Simulation summary

Crystal & Space group & observed & Functional & Formation energy [eV atom⁻¹] \\
\hline
MnFe3AuN4 & Cm & - & r²SCAN & -0.09 \\
La11AgAl6B60 & P4/mmm, No. 123 & - & r²SCAN & -0.58 \\
W3Cu2SiC & Fd-3m & - & r²SCAN & -0.13 \\
NaSr7O7F & P213, No. 198 & - & PBEsol & -2.75 \\
Cs2Ba2SrO4 & C2/m & - & r2SCAN+rVV10 & -2.16 \\
Co8NiCu6 & P3m1, No. 156 & - & r²SCAN & 0.02 \\
Zr3Ru4Bi & R-3m & - & r2SCAN+rVV10 & -0.48 \\
diiron trioxide (Fe2O3) & Ia-3, No. 206 & Fe2O3 (α, R-3c): formation enthalpy -825.5 kJ/mol (298 K) & HSE06 & -1.72 \\
MgZr & Pbcm, No. 57 & - & r²SCAN & 0.03 \\
Sr2Gd5As5O2 & I4/mmm, No. 139 & - & r²SCAN & -1.99 \\
ScTiN & F-43m, No. 216 & - & r²SCAN & -1.37 \\
Nb4XeF22 & P1, No. 1 & - & r2SCAN+rVV10 & -3.05 \\
MgNiAs & F-43m, No. 216 & - & r2SCAN+rVV10 & -0.45 \\
Tl2WO4 & I4/mmm & Tl2WO4 (phase not stated): formation enthalpy -1159 kJ/mol (298 K) & r²SCAN & -1.68 \\
Ti5N6 & P-4m2, No. 115 & - & r²SCAN & -1.72 \\
Bi2GeTeO8 & P2/c, No. 13 & - & r²SCAN & -1.31 \\
Sr2Ca3V3O13 & P-6, No. 174 & - & r2SCAN+U & -2.98 \\
Si17O6N14 & P21, No. 4 & - & r²SCAN & -1.57 \\
Rb4InHf3SbO12 & P3m1, No. 156 & - & PBEsol & -2.43 \\
ScRhZrRuTe2 & R3m & - & r²SCAN & -1.00 \\
Sc2ZnSbI & R-3m, No. 166 & - & r²SCAN & -0.96 \\
PbSnP4N8 & R3m & - & r2SCAN+rVV10 & -0.51 \\
CaNiAl2 & Cmcm, No. 63 & - & r2SCAN+rVV10 & -0.49 \\
SrAu2O4 & I41/a, No. 88 & - & HSEsol & -1.11 \\
Li2Sr3(O2)4 & C2/m, No. 12 & - & HSE06 & -1.73 \\
Be13Sb & Fm-3c & - & r²SCAN & 0.19 \\
Sr5In & Pnma & - & r²SCAN & -0.21 \\
Li3AsSe4 & I-42m, No. 121 & - & r2SCANh & -0.86 \\
ScMoGe & Pnma, No. 62 & - & r²SCAN & -0.61 \\
ordered In2Se1.5S1.5 & I-4m2, No. 119 & - & r2SCAN+rVV10 & -0.71 \\
RbHf9N10 & P-3m1, No. 164 & - & r²SCAN & -1.78 \\
dipotassium ditungstate (K2W2O7) & P21/c, No. 14 & - & r2SCANh & -2.37 \\